formula & system & theory & remark & result \\
\hline
aqueous cleavage of the Si-H bond of Si(SiH3)3-H (a cluster model of silicon) by OH⁻ with N(CH3)4⁺ & 3 additional explicit water molecules, 1 M preassociated etchant, associative pathway & r2SCAN-D4/SMD//B3LYP-D4 & this method missed its lab check; in ωB97M-V/SMD it lies below a neighboring minimum, so is no barrier from that side & Gibbs free energy of TS2 (Si–H bond cleavage) relative to the separated reactants at 25 °C 69.2 kJ mol⁻¹ \\
aqueous cleavage of the Si-O bond of Si(CH=CH2)(OH)2-OSiH3 (a cluster model of a low-k film or a silane's monolayer) by HF & associative attack at 1 molar etchant, with 3 more water molecules included explicitly & ωB97M-V/C-PCM//B3LYP-D4 & this method missed its lab check; in ωB97M-V/SMD it lies below a neighboring minimum, so is no barrier from that side & G(TS2) − G(separated reactants) for H transfer at 25 °C 48.4 kJ mol⁻¹; G(TS3, Si-O breaking) − ΣG(isolated reactants) at 25 °C 39.5 kJ mol⁻¹ \\
aqueous cleavage of the Si-Cl bond of Si(OSiH3)2(OH)-Cl (a cluster model of SiO2 with leftover Cl) by HF & associative attack at 1 molar etchant, with 3 more water molecules included explicitly & r2SCAN-D4/SMD//B3LYP-D4 & this method missed its lab check; in ωB97M-V/SMD it lies below a neighboring minimum, so is no barrier from that side & Gibbs free energy of TS2 (Si–Cl bond cleavage) relative to the separated reactants at 25 °C 17.4 kJ mol⁻¹ \\
HF attack on cluster-modeled low-k organosilicate (Si(OSiH3)2(CH3)-OSiH3) in water with Si-O bond rupture & associative attack at 1 molar etchant, with 3 more water molecules included explicitly & PBE0-D3(BJ)/SMD//B3LYP-D4 & this method missed its lab check; in ωB97M-V/SMD it lies below a neighboring minimum, so is no barrier from that side & ΔG(separated reactants → TS2) for Si–O bond cleavage with transfer of hydrogen at 25 °C 65.3 kJ mol⁻¹ \\
ethylenediamine-assisted hydrolysis of the Si–O bond in Si(OSiH3)2(OH)-OSiH3 (SiO2 cluster model) in aqueous solution & associative attack at 1 molar etchant, with 3 more water molecules included explicitly & ωB97M-V/SMD//B3LYP-D4 & this method missed its lab check; in ωB97M-V/SMD it lies below a neighboring minimum, so is no barrier from that side & G(TS2) − G(separated reactants) for H transfer at 25 °C 35.6 kJ mol⁻¹ \\
H2F3⁻-induced splitting of the Si–N bond of the water-solvated silicon nitride cluster Si(NHSiH3)2(OH)-NHSiH3 & associative attack at 1 molar etchant, with 3 more water molecules included explicitly & ωB97M-V/SMD//B3LYP-D4 & this method missed its lab check; in ωB97M-V/SMD it lies below a neighboring minimum, so is no barrier from that side & Gibbs free energy of TS2 (Si–N bond cleavage) relative to the separated reactants at 25 °C 0.3 kJ mol⁻¹ \\
Si–O bond cleavage in Si(OSiH3)(OH)2-OSiH3 (SiO2 cluster model) by HF with H3PO4 in aqueous solution & 3 additional explicit water molecules, 1 M preassociated etchant, associative pathway & ωB97M-V/C-PCM//B3LYP-D4 & this method missed its lab check; in ωB97M-V/SMD it lies below a neighboring minimum, so is no barrier from that side & G(TS2) − G(separated reactants) for H transfer at 25 °C 48.4 kJ mol⁻¹ \\
the aqueous oxidation of the Ge-Te bond of GeH2(OH)-TeGeH3 (a cluster model of GeTe) by Br2 & 3 further explicit waters, etchant at 1 mol/L, multistep oxidation & r2SCAN-D4/SMD//B3LYP-D4 & this method missed its lab check; the vibrations don't confirm a saddle & Gibbs energy of the second transition state relative to the separated reactants (Ge-O forms, Ge-Te breaks and Br-Br breaks, 25 °C) -62.0 kJ/mol \\